With r2SCAN, we obtain for Ru₂VGe in P4/mmm a ⟨V_Bader⟩(Ru) of 16.1 Å3, a ⟨V_Bader⟩(V) of 9.1 Å3 and a ⟨V_Bader⟩(Ge) of 12.4 Å3.